Calculated properties

When a (0001) surface slab of Sc$_{6}$Sn$_{2}$O (approximately 10 Å thick, indexed in the ordered unit cell, with Al on the outermost Sc sites) is calculated with HSE12s, the work function φ is 4.00 eV.
When Sr$_{2}$MgSn (Fm-3m, No. 225) is calculated with PET-MAD-S 1.6 (machine-learned potential), the E$_{f}$ is -0.45 eV per atom.
When Cs2Te3 (Immm) is calculated with DFT (LDA), the calculated largest energy gap near the Fermi level is 0.521 eV and the calculated E$_{LUMO}$ − E$_{HOMO}$ is 0.521 eV.
We ran r²SCAN-L on HfZr$_{3}$Ir$_{4}$Ni$_{4}$ (Cm, No. 8) and found that its average DOS within approximately ±0.4 eV of the Fermi level is 0.752 states/eV per atom.
We ran HSE06+BSE on Ba$_{3}$RaF$_{8}$ (Pm-3m, No. 221) and found that its refractive index at 589 nm including excitonic effects is 1.603.
When the (010) surface plane of InGa$_{3}$N$_{2}$As$_{2}$ (Cm, No. 8) (t$_{film}$ = 3.6 Å) is calculated with DFT-HSE06, the ionisation energy is 5.78 eV.
When the (100) surface of MnCr2WO8 (Cmmm) (9.5 Å film) is calculated with DFT-PBEsol (remark: not the ground state), the work function φ is 5.34 eV.
When WMoSTe$_{2}$Se (Pm, No. 6) is calculated with HSE06+D3, the calculated VBM–CBM gap is 1.41 eV.
When the (100) surface plane of CdZn$_{4}$S$_{4}$Se (I-4m2, No. 119) (t$_{film}$ = 7.8 Å) is calculated with DFT-HSE06, the E$_{surf}$ is 0.41 J m-2.
When the (001) surface of SrNiSi (P213) (9.4 Å film) is calculated with HSEsol, the calculated VBM–CBM gap is 0.00 eV.
When a Pt-on-Ni substitution in NiAl$_{3}$ (Pnma, No. 62) (1-in-8 replacement) is calculated with DFT-r2SCAN, the lattice parameter a is 6.646 Å, the unit cell dimension b is 7.332 Å, the c is 4.787 Å, the average distance from the dopant site to its 9 nearest neighbors is 2.557 Å and the atomic volume change ΔΩ/Ω$_{0}$ is 1.824 %.
We ran vdW-DF on the (110) surface plane of Mn$_{2}$FeAl$_{3}$ (P4/mmm, No. 123) (t$_{film}$ = 4.0 Å) (remark: doubtful: it includes the strain energy of another functional's geometry) and found that its E$_{surf}$ is 1.61 J m-2.
When ScPt$_{2}$Si$_{2}$ (P4/nmm, No. 129) is calculated with PET-OMat-S (machine-learned potential), the lowest q = 0 optical phonon frequency ν$_{opt}$ (minus sign if imaginary) is 47.50 1/cm.
When an isolated sheet of La$_{2}$SeF$_{2}$Cl$_{2}$ (R-3m, No. 166) (number of layers: 2) is calculated with HSE06+D3, the effective mass of electrons is 0.50 m0.
We ran DFT-PBEsol on Sn$_{4}$PbSe$_{5}$S (C2/m, No. 12) and found that its average DOS within approximately ±0.4 eV of the Fermi level is 0.402 states/eV per atom and its mixing energy relative to Sn$_{5}$Se$_{5}$S and Pb$_{5}$Se$_{5}$S in the C2/m structure is -11.96 meV/atom.
When the (010) surface plane of AuAlS$_{2}$ (P2/c, No. 13) (t$_{film}$ = 7.1 Å) is calculated with DFT-r2SCAN, the ⟨d$_{NN}$⟩ is 2.294 Å, the distance between the top and bottom atomic planes of the slab is 6.425 Å and the minimum distance between any two atoms is 2.267 Å.
When BiSb$_{3}$S$_{2}$Se$_{2}$Te$_{2}$ (Cm, No. 8) is calculated with rev-vdW-DF2, the average volume per atom is 28.6 Å^3/atom.
When the (010) surface plane of Lu$_{2}$S$_{2}$Te (Immm, No. 71) (t$_{film}$ = 13.1 Å) is calculated with HISS, the calculated VBM–CBM gap is 3.08 eV.
When a neutral Fe-site vacancy (13-fold site) in Fe$_{6}$BGe$_{2}$ (P-62m, No. 189) (27-site supercell, all Δμ = 0 relative to the elemental phases) is calculated with TM (remark: doubtful: it includes the strain energy of another functional's geometry), the E$_{f}$ is 1.33 eV.
When MgIn2SnO6 (R3) is calculated with MACE-MPA-0 (machine-learned potential), the average volume per atom is 12.3 Å^3/atom.
When ordered In$_{0.5}$Ga$_{0.5}$P (P4/mmm, No. 123) is calculated with PET-MAD-S 1.6 (machine-learned potential), the average volume per atom is 18.9 Å^3/atom.
We ran DFT-PBEsol on Sc$_{4}$Ga$_{2}$AlBN$_{8}$ (P1, No. 1) (remark: doubtful) and found that its hole effective mass (harmonic mean over directions) is 1.498 m0.
We ran BEEF-vdW on the (10-10) surface plane of Hf$_{2}$V$_{3}$Fe (P6$_{3}$/mmc, No. 194) (t$_{film}$ = 13.3 Å) and found that its calculated VBM–CBM gap is 0.00 eV.
When the (110) surface plane of Zr$_{2}$N$_{2}$O (C2/m, No. 12) (t$_{film}$ = 11.7 Å) is calculated with DFT (LDA), the ionisation energy is 5.22 eV.